Calculated properties

* BaSn2Te3 (Pmc21), neutral Sn-on-Te antisite (next to 2 Ba and 4 Sn), 24-atom cell, from the pure elements: r²SCAN formation energy 2.28 eV
* In2MgSe4 (Fd-3m), neutral Se self-interstitial (Se_i), 28-atom cell, from the pure elements: r²SCAN formation energy 1.56 eV
* IO6RhSr (P312), neutral Rh self-interstitial (Rh_i), 27-atom cell, from the pure elements: SevenNet-0+D3(BJ) (machine-learned potential) formation energy 1.57 eV
* Pd2PtRu3Si3 (Pm), neutral antisite Si on the Pd sublattice (SiPd) (3-fold site), 36-atom cell, from the pure elements: r²SCAN+SOC (remark: doubtful: it includes the strain energy of another functional's geometry) formation energy -0.13 eV
* Ge7SSe5Te (Cm), neutral H interstitial, 42-atom cell, from the pure elements: GGA-PBEsol formation energy 1.08 eV
* Na3AuIn2 (Fd-3m), neutral Au vacancy, 24-atom cell, from the pure elements: optB88-vdW (remark: doubtful: it includes the strain energy of another functional's geometry) formation energy 1.31 eV
* Ca2N2Rh (I4/mmm), neutral interstitial H (H_i), 25-atom cell, from the pure elements: TM (remark: doubtful: it includes the strain energy of another functional's geometry) formation energy -0.30 eV
* CuH2K (C2/m), neutral H vacancy (VH) (site 1 of 2), 32-atom cell, from the pure elements: DFT-LDA (remark: doubtful: it includes the strain energy of another functional's geometry) formation energy 1.63 eV
* CuGaLaMg (F-43m), neutral antisite Ga on the Mg sublattice (GaMg), 32-atom cell, from the pure elements: PET-OMAD-S (machine-learned potential) formation energy -0.05 eV
* Al3As3Ga4P4 (Imm2), neutral antisite As on the Al sublattice (AsAl) (site 1 of 3), 28-atom cell, from the pure elements: r²SCAN+rVV10 (remark: doubtful: it includes the strain energy of another functional's geometry) formation energy 3.04 eV
* Al2N3Sc (P3m1), neutral antisite Sc on the Al sublattice (ScAl) (site 3 of 4), 48-atom cell, from the pure elements: r²SCAN formation energy -0.38 eV
* As2HfS2Zr (C2), neutral Hf vacancy (VHf), 30-atom cell, from the pure elements: r²SCAN+D3(BJ)-ATM (remark: doubtful: it includes the strain energy of another functional's geometry) formation energy 6.37 eV
* Ba2Rh (P42/mnm), neutral O interstitial, 24-atom cell, Ba-rich: GGA-PBEsol formation energy -4.36 eV
* Cd2S2SeSn (P3m1), neutral antisite Se on the S sublattice (SeS) (next to 6 Cd), 24-atom cell, from the pure elements: r²SCAN+rVV10 formation energy 0.24 eV
* CuGaSe4Sn (I-4), neutral Se vacancy (VSe), 35-atom cell, from the pure elements: r²SCAN formation energy 1.86 eV
* Pd7BiAs2 (Fmmm), neutral Pd vacancy (10-fold site), 30-atom cell, from the pure elements: DFT-LDA (remark: doubtful: it includes the strain energy of another functional's geometry) formation energy 0.87 eV
* CdMg3Se6Zn2 (Cm), neutral interstitial F (F_i), 36-atom cell, from the pure elements: r²SCAN+rVV10 formation energy -2.71 eV
* Br4Te (C2/c), neutral interstitial He (He_i), 30-atom cell, Te-rich: BEEF-vdW (remark: doubtful: it includes the strain energy of another functional's geometry) formation energy 0.33 eV
* C3Ge3Si2 (Fmm2), neutral antisite C on the Ge sublattice (CGe) (next to 2 Ge and 2 Si), 40-atom cell, from the pure elements: r²SCAN formation energy -1.21 eV
* AgAu3Cu2Sn2 (Pm), neutral Ag vacancy (VAg), 32-atom cell, from the pure elements: r²SCAN formation energy 0.21 eV
* AlNbO7Sc2 (Cm), neutral O vacancy (VO) (site 2 of 5), 33-atom cell, from the pure elements: r²SCAN formation energy 6.68 eV
* AlGaIn3Sb5 (Imm2), neutral Sb vacancy (VSb) (site 4 of 5), 30-atom cell, from the pure elements: r²SCAN formation energy 2.74 eV
* PPt3Se4Y8 (R-3m), neutral antisite P on the Pt sublattice (PPt), 32-atom cell, from the pure elements: PET-OMat-S (machine-learned potential) formation energy -1.34 eV
* PbZnTe2, neutral Te vacancy (next to 3 Pb) in a sheet, 36-atom cell, from the pure elements: r²SCAN+rVV10 (remark: doubtful: it includes the strain energy of another functional's geometry) formation energy 1.91 eV